{"formula": "amorphous form of In2O3", "case": "In atom (bonded to 5 O at 2.06 to 2.20 Å), quenched, defect-free, sample ID 3", "xc": "HSE06 on r2SCAN geometries", "remark": "such values missed their lab check, which had only other elements; a learned potential made the glass; the sign means little, as η is near 1", "quadrupole coupling C_Q of ¹¹⁵In [MHz]": 153}
{"formula": "amorphous In-Ga-Zn oxide (In:Ga:Zn = 5:1:6)", "case": "In atom (bonded to 5 O; to 6 O without the defect; 2.27 Å from the defect) at an O vacancy holding one H (charge +1; as H on metal; the missing O was bonded to 4 In; nearest metals In at 1.9 Å, In at 2.3 Å, In at 2.3 Å, In at 2.4 Å and In at 3.8 Å)", "xc": "r²SCAN", "remark": "such values missed their lab check, which had only other elements; a learned potential made the glass", "quadrupole coupling C_Q of ¹¹⁵In [MHz]": 180, "field-gradient asymmetry η": 0.42}